## ordered In0.5Al0.5N (11-20) surface in R3m, #160, 9.9 Å film
LAK results
computed min. direct gap: 1.492 eV
expt.: In0.5Al0.5N (alloy, wurtzite, P63mc): optical gap 2.56 eV (film, sputtered on sapphire, degenerate n-type 10^20-10^21 cm-3, Burstein-Moss shifted)

## ordered KCl0.6Br0.4 in C2/m, #12
r2SCAN results
computed min. direct gap: 5.274 eV

## SnPt2S3Se3 in Cm, #8, 2D form, 1 layer
HSE06@PBE results
computed min. direct gap: 2.097 eV

## ordered InP0.5As0.5 (11-20) surface in P3m1, #156, 8.6 Å film
HSE03 results
computed min. direct gap: 1.704 eV

## Al2PAs in R3m
revPBE results
computed min. direct gap: 2.295 eV

## zinc silicon nitride (ZnSiN2) in R3m, #160, (11-20) slab, 4.6 Å film
PW91 results
computed min. direct gap: 1.441 eV

## LiO4I in I41/a, #88, 2D form, 1 layer
HSE06@PBE results
computed min. direct gap: 5.018 eV

## BaAg2S2 (10-11) surface in P-3m1, #164, 13.5 Å film
PBEsol results
computed min. direct gap: 0.849 eV